Calculated properties

1. 4H-SiC slab with SiO2-covered polar surfaces, model's 83 C atoms bonded to four Si in the 4H-SiC in a stack: PBEsol on HSE06 geometries (remark: atoms' shifts narrowly missed their lab check; one small model of the interface) mean initial-state C 1s binding-energy shift (relative to the mean line inside the 4H-SiC) -0.01 eV, lowest initial-state C 1s binding-energy shift (relative to the mean line inside the 4H-SiC) -1.46 eV, highest initial-state C 1s binding-energy shift (relative to the mean line inside the 4H-SiC) 0.46 eV